{"formula": "V-doped ZnO (P63mc, 6.25% of Zn sites substituted, 2.6×10²¹ cm⁻³)", "case": "periodic dopants in the neutral charge state, lattice vectors of the r2SCAN-relaxed undoped host, spin-orbit effects omitted", "xc": "r2SCAN", "remark": "not checked against measurements", "fraction of the conduction band edge state on vanadium [%]": 2.0, "minority-minus-majority spin splitting of the conduction band minimum (CBM) [eV]": 0.036}
{"formula": "zinc-blende silicon carbide", "case": "Be incorporated on the Si sublattice (BeSi), 3C polytype, charge -1, spin 1/2, about C3v symmetry, nucleus: C with 3 Si at 1.86 Å, with the most spin", "xc": "DD-PBE0 on HSE06 geometries", "A_iso(¹³C) [MHz]": 67.5, "b(¹³C) (where A∥ = a + 2b) [MHz]": 50.6, "site spin magnetisation (Voronoi-cell integration) [electrons]": 0.551}
{"formula": "chlorine-passivated Si₀.₅Ge₀.₅(100)-2×1 surface (one Cl on each dimer atom)", "case": "surface Ge atom (bonded to 3 Si, and to C of the adsorbate; 2.0 Å below the adsorbate-free surface's top heavy atom) beside reacted AlMe2(OiPr) (split into C4H10AlClO (with Cl from the slab, with no bond to the surface) and CH3 (on Ge)), surface concentration Γ = 0.82 nm⁻²", "xc": "r2SCAN ΔSCF on r2SCAN+rVV10 geometries", "remark": "its lab check passed, but had no case like this; one random arrangement of the alloy; a 3p hole stands in for the 3d one; other products may be lower", "Ge 3d5/2 BE (vs. E_vac of the adsorbate-free surface, one-point calibration to experiment) [eV]": 35.06, "EB(Ge 3d5/2) − EB(substrate Ge 3d5/2) [eV]": 0.07, "Ge 3d5/2 core-level shift excluding final-state screening, relative to the same line of the substrate [eV]": -0.12, "Ge 3d5/2 core-level shift from the substrate line (final-state part only) [eV]": 0.19}
{"formula": "amorphous Ga-Zn-O with Ga:Zn = 2:1", "case": "O atom (bonded to 3 Ga and 1 Zn; to 2 Ga and 1 Zn without the defect; 1.76 Å from the defect) at an O vacancy holding one H (charge -1; as H on metal; the missing O was bonded to 3 Ga; nearest metals Ga at 1.5 Å, Ga at 2.0 Å, Zn at 2.7 Å, Ga at 2.8 Å and Zn at 3.4 Å)", "xc": "r2SCAN", "remark": "not checked against measurements; a learned potential made the glass; metals trap two of the electrons; without the cell's charged background, about 0.2 eV higher per unit of positive charge; with the core hole its sign may differ", "initial-state O 1s binding energy relative to the average for oxygen in the defect-free film [eV]": -0.14, "ΔEB(O 1s, initial state) with respect to the same site in the defect-free cell [eV]": -0.15}
{"formula": "the aqueous reaction H2O + SiF(OH)2(GeH3) → SiF(OH)3 + GeH4", "case": "undissociated molecules at 1 mol/L in pure water, no explicit solvent", "xc": "r2SCAN-D4/SMD//B3LYP-D4", "remark": "checked against only a few measurements", "ΔG of reaction (25 °C) [kJ mol⁻¹]": -108.1}
{"formula": "aqueous species Ga(C₆H₁₂NO₄)(H₂O)₂²⁺", "case": "octahedral, singlet, ligand bound by 2 alcohol OH, 1 amine N and 1 carboxyl O, protonated at coordinated alcohol O ×2; ligand, in any protonation state: bicinate", "xc": "B3LYP-D4/C-PCM with no outer waters", "highest normal-mode frequency (harmonic) [cm-1]": 3796}
{"formula": "exchange reaction BBr₃(g) + SiCl₄(g) → BBr₂Cl(g) + SiBrCl₃(g)", "xc": "CCSD(T)//ωB97X-D3(BJ)", "remark": "not checked against measurements; its basis overbinds saddles with such heavy atoms, so the barrier is probably too low", "enthalpy barrier at 298 K with respect to the free reactants on the singlet potential energy surface [kJ mol⁻¹]": 137.6}
{"formula": "interstitial O near the interface of amorphous ZrO2 on amorphous Al2O3", "case": "1.2 Å into the amorphous Al2O3 from interface 2, bonded to 1 Al + 1 O + 1 Zr at charge 0, bonded to 2 Al + 1 Zr at charge -2", "xc": "TASK", "remark": "one site in one model; a metastable level in HSE06; the same calculation in HSE06 missed its lab check", "thermodynamic transition level ε(0/-1) relative to the valence band maximum of amorphous ZrO₂ [eV]": 1.84}